## GaAlSb2 (P-4m2, no. 115), interstitial Ag atom, chemically ordered alloy
HSE06 results
remark: the guest may have taken a host atom's site
Ag–Ga nearest-neighbour bond length for charge -1: 2.57 Å